DFT results

- reactant complex of the gas-phase reaction Hf(N(CH3)2)3Cp + C6H5OH → Hf(OC6H5)(N(CH3)2)2Cp + HN(CH3)2, singlet; second reactant: a molecular model of a phenolic hydroxyl; surface modeled: an oxidised carbon mask, or a resist: ωB97M-V//ωB97X-D3(BJ) (remark: not checked against measurements) enthalpy at 298 K relative to the separated reactants -44.6 kJ/mol